Calculated properties

The reaction O-H* + HfCp2Cl2 → O-Hf(C5H5)2Cl* + HCl (HfCp2Cl2 = dichlorobis(cyclopentadienyl)hafnium) at a full inhibitor layer of acetic acid (bound by AcOH + OH* → C2H3O2* + H2O; 6.7 per nm²), less one molecule per cell, on a-HfO2 (6.7 OH/nm²) (surface cell area 1.19 nm², p = 10 Pa) was studied in transition-state theory on r²SCAN+rVV10 (remark: not checked against measurements; a lower path may exist; a surface atom is drawn up, over an unknown barrier; an unconfirmed saddle; one patch of a glass that a learned potential made; with estimated vibrations), where its log10 of the net rate per site in s⁻¹, ignoring competing reactions (150 °C) equals -15.1, its log10 of the net rate per site in s⁻¹, ignoring competing reactions (250 °C) equals -12.3 and its log10 of the net rate per site in s⁻¹, ignoring competing reactions (350 °C) equals -10.4.